First-principles data

| Compound | Symmetry | System | Method | Remark | Result |
|---|---|---|---|---|---|
| Co3Rh | Pm-3m | (311) face, 4.3 Å film | PBEsol+SOC | - | density of states within about 0.2 eV of the Fermi level 1.273 states/eV per atom; largest spin moment on one atom 1.908 μB; largest orbital moment on one atom, in size 0.107 μB |
| AgCoRu2 | P3m1 | - | AM05 | - | density of states within about 0.2 eV of the Fermi level 0.889 states/eV per atom; mean Fermi velocity 3.786 10⁵ m/s; spin polarisation near the Fermi level -1.20 %; largest spin moment on one atom 1.388 μB |
| Au2HfZn | Fm-3m | (110) face, 4.6 Å film | HSE06 | doubtful | density of states within about 0.2 eV of the Fermi level 0.509 states/eV per atom |
| molybdenum diarsenide (MoAs2) | Cmc21 | (100) face, 9.7 Å film | PBEsol | - | density of states within about 0.2 eV of the Fermi level 0.695 states/eV per atom |
| Ga3Rh2Ru | P4/mmm | - | rev-vdW-DF2 | - | density of states within about 0.2 eV of the Fermi level 0.297 states/eV per atom |
| Co3Cu2Ni | P-6m2 | (11-20) face, 7.4 Å film | PBEsol | - | density of states within about 0.2 eV of the Fermi level 1.004 states/eV per atom; spin polarisation near the Fermi level -61.21 %; largest spin moment on one atom 1.906 μB |
| Au2MgMn | P4/mmm | - | PBEsol | - | density of states within about 0.2 eV of the Fermi level 0.423 states/eV per atom; mean Fermi velocity 7.449 10⁵ m/s; spin polarisation near the Fermi level -28.71 %; largest spin moment on one atom 3.934 μB |
| BaCu2P2 | P4/nmm | (100) face, 4.2 Å film | PBEsol | - | density of states within about 0.2 eV of the Fermi level 0.460 states/eV per atom |
| Cu2PdSc2 | I4/mmm | - | v2-sregTM | - | density of states within about 0.2 eV of the Fermi level 0.442 states/eV per atom |
| CuHf4Pd | P4/mmm | - | HSE06 | - | density of states within about 0.2 eV of the Fermi level 0.524 states/eV per atom |
| La2CuSn6 | Amm2 | (010) surface, 8.9 Å film | MS-PBEl | - | density of states within about 0.2 eV of the Fermi level 0.483 states/eV per atom |
| Au3Cu7 | C2/m | (100) face, 19.9 Å film | HSEsol | - | density of states within about 0.2 eV of the Fermi level 0.198 states/eV per atom |
| CrFeCoGa | F-43m | - | HISS | - | density of states within about 0.2 eV of the Fermi level 0.337 states/eV per atom; spin polarisation near the Fermi level 58.60 %; largest spin moment on one atom 2.571 μB |
| GdPdAl | P-62m | (10-10) surface, 12.4 Å film | HSE06 | - | density of states within about 0.2 eV of the Fermi level 0.552 states/eV per atom; spin polarisation near the Fermi level 16.59 %; largest spin moment on one atom 7.194 μB |
| Cr2Fe5 | I4/mmm | - | PBEsol | - | density of states within about 0.2 eV of the Fermi level 0.912 states/eV per atom; spin polarisation near the Fermi level 22.95 %; largest spin moment on one atom 2.338 μB |
| Sc6RhAs2 | P-62m | (10-10) surface, 19.0 Å film | rev-vdW-DF2 | - | density of states within about 0.2 eV of the Fermi level 1.220 states/eV per atom |
| AsAuTe | C2/m | (100) face, 11.5 Å film | HSE06 | - | density of states within about 0.2 eV of the Fermi level 0.100 states/eV per atom |
| Ag3In2La | P63/mmc | (10-10) face, 8.3 Å film | vdW-DF3-opt1 | doubtful | density of states within about 0.2 eV of the Fermi level 0.519 states/eV per atom |
| MgScHf | P4/nmm | (100) surface, 11.1 Å film | WC | - | density of states within about 0.2 eV of the Fermi level 1.119 states/eV per atom |
| Ga2Ru2Sc | P4/mbm | (100) face, 14.1 Å film | r²SCAN | - | density of states within about 0.2 eV of the Fermi level 0.444 states/eV per atom |
| Ag5IrSc6 | Cmmm | (010) face, 14.3 Å film | PBEsol | - | density of states within about 0.2 eV of the Fermi level 0.880 states/eV per atom |
| GeRh2Zn | Fm-3m | (110) face, 6.3 Å film | HSE12s | - | density of states within about 0.2 eV of the Fermi level 0.382 states/eV per atom |
| Mg5Zn4 | I4/mmm | (100) surface, 8.7 Å film | r2SCAN+D3(BJ)-ATM | doubtful | density of states within about 0.2 eV of the Fermi level 0.457 states/eV per atom |
| PtCu2 | P-3m1 | (11-20) surface, 8.0 Å film | HSE06 | - | density of states within about 0.2 eV of the Fermi level 0.382 states/eV per atom |
| AgZn4 | Immm | - | PBEsol | - | density of states within about 0.2 eV of the Fermi level 0.242 states/eV per atom |
| Ba2CaNbO6 | C2/m | (010) surface, 8.9 Å film | EV93 | - | density of states within about 0.2 eV of the Fermi level 1.038 states/eV per atom |
| Cu8Fe | I4/mmm | (100) face, 7.6 Å film | EV93 | not the ground state | density of states within about 0.2 eV of the Fermi level 0.701 states/eV per atom; largest spin moment on one atom 2.876 μB |
| C2NTi6 | P42/mnm | (101) face, 8.7 Å film | HSE06 | - | density of states within about 0.2 eV of the Fermi level 0.369 states/eV per atom |
| Ti3C2O | C2/m | (010) surface, 9.1 Å film | r2SCAN+D3(BJ)-ATM | - | density of states within about 0.2 eV of the Fermi level 0.458 states/eV per atom |
| Ir2Mo | Pnma | (100) face, 7.1 Å film | PBEsol | - | density of states within about 0.2 eV of the Fermi level 1.077 states/eV per atom |
| Ba2PtSi | R3m | (11-20) face, 4.3 Å film | PBEsol | doubtful | density of states within about 0.2 eV of the Fermi level 1.069 states/eV per atom |
| ordered Ta0.5Nb0.5NiAl2 | Cm | - | r2SCAN+rVV10 | - | density of states within about 0.2 eV of the Fermi level 0.716 states/eV per atom |